Computed values

At the one-shot HSE06 on r²SCAN+rVV10 orbitals and geometries level, a substrate-free Hf0.5Zr0.5O2 film with a thickness of 6 cation layers, cut parallel to the (111) plane of the polar Pca21 crystal (polar axis c, Hf and Zr in alternate planes, with 1 × (OH⁻ added on the positive face and H⁺ added on the negative face), doped with 1 Sr for Hf and 1 O vacancy per 45 Å² cell, dopants in the outermost cation layer at the polarization's positive face) (remark: the same calculation in r2SCAN+rVV10 missed its lab check; includes a lasting rearrangement of the host; the doped film is only metastable with the dopants in the middle; includes a rearrangement of a face with the dopants in the middle) shows a segregation energy relative to the film midplane, with E_seg < 0 meaning segregation is favourable of -2.905 eV per Sr.